DFT results

According to r²SCAN+D4, C3H2N2Cl12 [#1] has a calculated density of 1.86 g/cm^3.